{"formula": "ZrSiC2", "sg": "P3m1", "case": "at 10 GPa", "xc": "r²SCAN", "cell volume per atom [Å^3/atom]": 12.7}